Simulation summary

crystal, symmetry, system, theory, remark, result
baddeleyite (zirconia), -, "N_O-Ta_Zr associate, charge +1, spin 1/2, on the O site with 3 Zr at a mean 2.09 Å, about C1 symmetry, nucleus: Zr with 6 O at 2.06 to 2.25 Å and 1 N at 2.18 Å, 2.18 Å from the atom with the most spin", DD-PBE0 on HSE06 geometries, not checked against measurements; this charge is never the stable one, quadrupolar coupling constant of ⁹¹Zr -24.8 MHz
HfZrO₄ (HZO), Pc, "W_Hf, polar orthorhombic phase, Hf and Zr in alternate (001) planes, charge +1, spin 1/2, about C1 symmetry, nucleus: Zr with 7 O at 2.02 to 2.27 Å, 3.42 Å from the atom with the most spin", HSE, "not checked against measurements; the sign means little, as η is near 1", quadrupolar coupling constant of ⁹¹Zr 24.8 MHz; asymmetry parameter η 0.98